Computed values

* arsenic trioxide (As<sub>2</sub>O<sub>3</sub>), atomically thin sheet: PBEsol ionisation energy 6.11 eV
* AlBCO, atomically thin sheet: HSE06 (remark: doubtful) ionisation energy 5.19 eV
* germanium monosulfide (GeS), atomically thin sheet, both in-plane lattice constants changed by +0.75%: r2SCAN ionisation energy 5.40 eV
* ClCrP, atomically thin sheet, in-plane uniaxial ε = +1%, ⊥ shortest lattice translation: WC (remark: doubtful) ionisation energy 6.18 eV
* HfOSe, atomically thin sheet, both in-plane lattice constants changed by +1%: rVV10 (remark: doubtful) ionisation energy 3.99 eV
* CaI2, sheet: rSCAN ionisation energy 7.03 eV
* indium monoselenide (InSe), atomically thin sheet: PBE ionisation energy 5.43 eV
* bismuth sulfide (Bi<sub>2</sub>S<sub>3</sub>), atomically thin sheet, both in-plane lattice constants changed by +1.2%: rSCAN ionisation energy 6.73 eV
* lead(II) oxide (PbO), atomically thin sheet: LDA ionisation energy 4.71 eV
* GaGeSbTe<sub>4</sub>, atomically thin sheet: rSCAN (remark: doubtful) ionisation energy 5.27 eV
* Bi<sub>2</sub>MnTe<sub>4</sub>, atomically thin sheet, both in-plane lattice constants changed by +0.8%: PBEsol ionisation energy 4.73 eV
* InSb<sub>3</sub>Te<sub>6</sub>, atomically thin sheet: SCAN (remark: doubtful) ionisation energy 5.14 eV
* hafnium nitride chloride (HfNCl), atomically thin sheet: PBE ionisation energy 6.72 eV
* ordered Hf<sub>0.75</sub>Zr<sub>0.25</sub>Se<sub>2</sub>, atomically thin sheet, both in-plane lattice constants changed by +0.75%: RPBE+SOC ionisation energy 5.40 eV
* germanium monoxide (GeO), atomically thin sheet: HSEsol ionisation energy 6.32 eV
* BiS<sub>3</sub>Sb, atomically thin sheet: r2SCAN (remark: doubtful) ionisation energy 6.25 eV
* Bi<sub>2</sub>Sb<sub>4</sub>Se<sub>6</sub>Te<sub>3</sub>, atomically thin sheet: PBE0@PBE ionisation energy 6.11 eV
* vanadium disulfide (VS<sub>2</sub>), atomically thin sheet, in-plane uniaxial ε = +3%, ⊥ shortest lattice translation: MS2 ionisation energy 6.22 eV
* ordered AlSe<sub>0.5</sub>S<sub>0.5</sub>, atomically thin sheet, constrained to the Ga<sub>2</sub>SeS lattice: PBEsol (remark: doubtful) ionisation energy 6.03 eV
* molybdenum trisulfide (MoS<sub>3</sub>), atomically thin sheet, both in-plane lattice constants changed by -0.5%: LDA (remark: doubtful: the cell may not be fully relaxed) ionisation energy 6.26 eV
* gallium selenide (GaSe), atomically thin sheet, both in-plane lattice constants changed by +1%: PBEsol ionisation energy 5.83 eV
* Ge2SSe, sheet, -2% biaxial strain in its plane: WC ionisation energy 4.05 eV
* HgS<sub>2</sub>SeTa, atomically thin sheet: PBEsol ionisation energy 6.07 eV
* GeSb<sub>2</sub>Se<sub>2</sub>Te<sub>2</sub>, atomically thin sheet, in-plane uniaxial ε = -2%, ⊥ shortest lattice translation: r2SCAN (remark: doubtful) ionisation energy 4.47 eV